First-principles data

| formula | symmetry | system | method | remark | result |
|---|---|---|---|---|---|
| α-cristobalite SiO2(101) with 4.9 single silanols per nm² | - | C atom (bonded to H, 2 C and La; one of 12 alike) of intact adsorbed La(iPrCp)3, coverage 0.61 per nm² | r2SCAN on r2SCAN+rVV10 geometries | - | ground-state partial charge on C from Bader analysis -0.11 e; initial-state C 1s CLS range over like atoms (max − min) 0.30 eV |
| cubic zirconium carbide ZrC | No. 225 | H interstitial (H_i), energetically preferred site, H with 1 neighboring C | r2SCAN meta-GGA | - | Bader charge on H -0.27 e; Bader atomic volume of hydrogen 3.1 Å^3 |
| gaseous Ti(SH) | - | name: (sulfanyl)titanium | ωB97M-V//ωB97X-D3(BJ) | not checked against measurements | IP_ad 6.60 eV; E(neutral) − E(anion) with both at the neutral equilibrium geometry 1.04 eV; EA_ad 1.09 eV; E(neutral) − E(anion) at the anion's equilibrium geometry 1.13 eV |
| gaseous BCl3(NHMe2) | - | name: trichloro(dimethylamine)boron | CCSD(T)//ωB97X-D3(BJ) | not checked against measurements; the ion is at best metastable | vertical detachment energy of the anion (weakly bound fragments) 1.95 eV |
| InAs (F-43m) with Si on 3.12% of the As sites (5.6×10²⁰ cm⁻³) | - | periodic array of neutral dopants, at the undoped r2SCAN+rVV10 lattice, no spin-orbit coupling | LAK on r2SCAN geometries | not checked against measurements | E_V − E_F (undoped host with the same number of holes in jellium) 0.175 eV |
| calcium- and hafnium-codoped wurtzite GaN, with 8.33% and 8.33% of cation sites occupied, respectively | - | zero external stress, random alloy modelled by one Ga40Ca4Hf4N48 SQS | HSE06 hybrid DFT | not checked against measurements | longitudinal bulk acoustic wave velocity along the c axis, open circuit 7.08 km s⁻¹ |
| cubic Sc2O3 | No. 206 | Cu interstitial (Cu_i) | HSE06 hybrid DFT | a lower state may be missing; less sure for a partly filled d or f shell; the host's gap may be too narrow; this method missed its lab check | trap level E_t − E_v (+2/+3) 0.54 eV; trap depth E_c − E_t (+2/+3) 5.17 eV; trap level E_t − E_v (+1/+2) 1.90 eV; trap depth E_c − E_t (+1/+2) 3.82 eV |
| 2H-MoS2 | - | Cl-for-S substitution (Cl_S), 2H polytype, at the measured lattice, charge +1, atom: Mo with 5 S at 2.39 to 2.40 Å and 1 Cl at 2.47 Å, 2.5 Å from the defect | r2SCAN ΔSCF | such values missed their lab check, which had only other elements | Mo 3d binding energy shift with respect to the pristine bulk 0.59 eV; Mo 3d initial-state CLS vs. defect-free bulk 0.63 eV; ΔE_B(Mo 3d) due to final-state effects (vs. the pristine host) -0.04 eV |
| 4H-SiC | - | Co interstitial (Co_i), M_tot = 2 μ_B at q = +1, M_tot = 1 μ_B at q = 0, metastable state at q = 0 | HSE06 + one-dimensional multiphonon theory | one charge is never the lowest (negative U); a lower electronic state was found; the carrier changes its orbital on the way; one vibration describes it poorly; other routes probably dominate; such values missed their lab check badly, and real capture can be far faster | direct multiphonon-emission cross section for conduction-band electron capture at room temperature, q = +1 8.4e-15 cm²; direct multiphonon-emission cross section for conduction-band electron capture at 150 K, q = +1 9.8e-15 cm²; direct multiphonon-emission cross section for conduction-band electron capture at 450 K, q = +1 6.9e-15 cm²; direct multiphonon electron capture coefficient at room temperature for the defect in charge state +1 1.7e-07 cm³/s; activation energy of the electron capture cross-section near 300 K, charge state +1 -0.01 eV |
| a free-standing (101) film of 6 cation layers cut from tetragonal (P42/nmc) HfO2 | - | indexed on a 3.6 × 3.6 × 5.2 Å cell, bare, doped with 2 N for O and 1 O vacancy per 45 Å² cell, dopants in the second cation layer | one-shot HSE06 on r2SCAN+rVV10 orbitals and geometries | not checked against measurements; the doped film is only metastable | reaction energy for N doping by NH3 with H2O given off 2.093 eV per N |
| fluorinated β-Ga2O3(010) with 11.6×10¹⁴ F/cm² | - | reaction Ga(CH3COO)3* → Ga vacancy + Ga(CH3COO)3(g) at a top Ga atom (originally bonded to 3 F and 2 O), surface unit cell of 1.37 nm² | rev-vdW-DF2//r2SCAN+rVV10 | not checked against measurements; a state may be metastable; the surface is metastable, as it has a lower form | E_des(etch product) 4.52 eV |
| gas-phase DI channel e⁻ + XeF4 → 2e⁻ + XeF3⁺ + F | - | - | B2GP-PLYP-D3(BJ)//ωB97X-D3(BJ) | not checked against measurements | thermochemical threshold E_th(0 K) 13.09 eV |
| Al(Me-amd)I adsorbed on Al/Co-terminated CoAl(110) | - | Me-amd: N,N'-dimethylacetamidinate | rev-vdW-DF2 | a bond is so stretched that an adsorbate may be little more than its pieces | shortest interfacial Al–Co bond, adsorbate Al to surface Co 2.26 Å; shortest adsorbate-surface Al-Al bond length 2.86 Å; shortest interfacial I–Co bond, adsorbate I to surface Co 2.59 Å; shortest interfacial I–Al bond, adsorbate I to surface Al 3.06 Å; d(Al–N) in the adsorbate 1.93 Å; longest intra-adsorbate C-N bond length 1.45 Å |
| cleavage of the CF3CFCN–F bond in gas-phase C2F5CN | - | parent molecule: pentafluoropropionitrile | r2SCAN-D4//ωB97X-D3(BJ) | not checked against measurements | bond dissociation energy at 0 K 4.30 eV |
| gas-phase reaction As(nPr)3 → AsH(nPr)2 + propene | - | - | r2SCAN-D4//PBE0-D3(BJ) | not checked against measurements | enthalpy of activation, ΔH‡, at T = 298 K for one step 241.4 kJ mol⁻¹ |
| hexagonal Co | No. 194 | B–vacancy complex, FM, equilibrium vacancies, p(B2H6) = p(H2) = 1 bar, compound formation neglected | r2SCAN on rescaled RPBE geometries | not checked against measurements; this functional tends to overestimate metals' moments | log₁₀ c_eq (dissolved B atoms per host atom, T = 100 °C) -4.4 |
| Si dangling bond (backed by two Si and one O) with Sb in place of the Si near the interface of HfO2/SiO2 on Si(001) | - | 0.6 Å below the upper SiO2/Si(001) interface (interface 1), in the Si | HISS | one site in one model; not checked against measurements | passivation reaction energy (negative if exothermic) exchanging atoms with rhombohedral Sb and Si (Fermi level at mid-gap of Si) 0.23 eV |
| the reaction HCHO* → CH2* + O* on Al-terminated γ-TiAl(110) | - | - | harmonic transition-state theory on optB88-vdW//rev-vdW-DF2 | the same calculation in rev-vdW-DF2 missed its lab check on barriers; a structure isn't fully relaxed | log10(k_f/s⁻¹) at 200 °C 7.9; log10(k_f/s⁻¹) at 300 °C 8.9; log10(k_f/s⁻¹) at 400 °C 9.7; base-10 logarithm of the per-site reverse rate constant in s⁻¹ at 300 °C and unit coverages -7.4; log10 of the reactive sticking coefficient at 300 °C 0.0 |
| gaseous AsBr⁺ | - | doublet, cation of: arsenic monobromide | ωB97X-D3(BJ) | - | Hirshfeld charge q(As) 0.71 e; Hirshfeld charge q(Br) 0.29 e; Hirshfeld spin on As 0.85; Hirshfeld spin on Br 0.15 |
| the reaction CH2CHCH2O* → CH2CHCHO* + H* on Rh(111) | - | - | RPBE//rev-vdW-DF2 | - | forward barrier E_a,fwd, referenced to the adsorbed reactant 0.27 eV |
| clean RuAl(110) surface | - | intact adsorbed NH, coverage = 1.00/nm2 | r2SCAN on r2SCAN+rVV10 geometries | - | work function Φ of the adsorbate/substrate system 4.52 eV |
| Ge | - | vanadium interstitial, in the lowest-lying minimum on its diffusion path | r2SCAN meta-GGA | this method missed its lab check | principal value of the isotropic elastic dipole tensor, P, for q = +2 and E_F = E_VBM (positive = expansive) 6.5 eV |
| electron-attachment-induced NO loss from gas-phase Fe(CO)(NO)2 giving Fe(CO)(NO)⁻ | - | - | r2SCAN-D4//ωB97X-D3(BJ) | not checked against measurements | thermochemical threshold E_th(0 K) 1.50 eV |
| cubic intermetallic PtAl | No. 198 | freestanding 0.84-nm-thick (111)-oriented thin film, asymmetric slab of 12 atomic layers, Pt-terminated top surface cut 0.87 Å above the next Al layer, T = 300 K, transport along [1-21] | PBEsol on rescaled r2SCAN geometries | not checked against measurements | ballistic conductance per unit width for a Fermi level shift of -0.2 eV 3.80 G₀/nm; ballistic conductance per unit width for a Fermi level shift of -0.1 eV 3.55 G₀/nm; ballistic conductance per unit width for a Fermi level shift of +0.1 eV 2.15 G₀/nm; ballistic conductance per unit width for a Fermi level shift of +0.2 eV 2.45 G₀/nm |